NbBi2 (C2/m) was studied in r²SCAN+rVV10, where its Fermi-level DOS including spin-orbit effects equals 0.20 per eV per atom. Within DFT-r2SCAN, InMg₂Pd₃ (P3̄m1) is found to have a mean Bader effective charge Q_B of Mg of 1.60 e, a mean Bader effective charge Q_B of Pd of -1.21 e and a mean Bader effective charge Q_B of In of 0.43 e. CuMn5Te8 (F-43m) was studied in r²SCAN+rVV10, where its elastic stiffness C11 equals 67.2 GPa, its elastic stiffness C12 equals 48.2 GPa and its elastic stiffness C44 equals 18.4 GPa. InMgS₄Ti (Imma) was studied in DFT-r2SCAN, where its hydrostatic pressure coefficient of the energy gap equals -16.0 meV/GPa, its calculated derivative of the band gap with respect to ln V equals 1.22 eV, its calculated dE_g^dir/d ln V equals 0.09 eV, its logarithmic volume derivative of the magnetic moment equals 0.51 and its bulk modulus of elasticity equals 76.3 GPa. Au₅NbPd₆ (Cmmm) was studied in DFT-r2SCAN, where its interband contribution to ε_2 at 0.5 eV equals 66, its interband contribution to ε_2 at 0.75 eV equals 47, its interband contribution to ε_2 at 1 eV equals 44, its interband contribution to ε_2 at 1.25 eV equals 42, its interband contribution to ε_2 at 1.5 eV equals 42 and its interband contribution to ε_2 at 2 eV equals 33. Within DFT-r2SCAN, In₃RuY₂ (P6₃/mmc) is found to have a mean Bader effective charge Q_B of Y of 1.53 e, a mean Bader effective charge Q_B of Ru of -1.31 e and a mean Bader effective charge Q_B of In of -0.58 e. Within r²SCAN+rVV10 shifted to the HSE06 gap, C₂₂H₁₆Cd₂N₆O₈ (P1̄) is found to have an energy at which direct absorption first reaches 1 per micrometre of 2.93 eV, a calculated onset–gap separation (E_onset − E_gap) of 0.12 eV, an energy at which direct absorption first reaches 10 per micrometre of 3.09 eV, an optical absorption coefficient for vertical transitions at a wavelength of 589 nm of 0.00 per μm and a theoretical maximum power conversion efficiency of a 0.5 μm thick solar cell from direct absorption of 4.5 %. Cu₃MnO₁₄V₄ (P1) was studied in r²SCAN+U, where its energy offset ΔE to the next same-spin valence band equals 0.67 eV. Within DFT-r2SCAN, Cu8Zn2Si (C2/m) is found to have a zinc electric field gradient (V_zz) of -0.63 ×10²¹ V/m², a Zn quadrupolar asymmetry parameter η_Q of 0.40, an absolute value of eQV_zz/h at the zinc nucleus of 1.85 MHz, a highest-frequency Zn NQR line of 0.540 MHz, a silicon electric field gradient (V_zz) of 0.40 ×10²¹ V/m² and a Si quadrupolar asymmetry parameter η_Q of 0.44. Within DFT-r2SCAN, cubic Laves phase Al₂Eu is found to have a Re(ε) at 633 nm of -2.1 and an imaginary permittivity ε″ at 633 nm of 21. Within DFT-r2SCAN, Al₄PdSi₃Sr₂ (P4̄m2) is found to have a PDOS(E_F) of strontium 4d orbitals per eV per atom of Sr of 0.27, a PDOS(E_F) of palladium 4d orbitals per eV per atom of Pd of 0.11, a PDOS(E_F) of aluminum 3p orbitals per eV per atom of Al of 0.17 and a PDOS(E_F) of silicon 3p orbitals per eV per atom of Si of 0.086. CdIn₄MgS₈ (R3m) was studied in DFT-r2SCAN, where its m_e* equals 0.16 mₑ.